Calculated properties

* NaCaBe2(BO3)2F [Cc]: r2SCAN formation energy from the elements -2.94 eV per atom
* TiW$_7$ [P4/mmm]: the bands' velocities (r²SCAN, with PBEsol's spin-orbit correction) plasma energy ħω_p calculated with r2SCAN, including any SOC shift 5.71 eV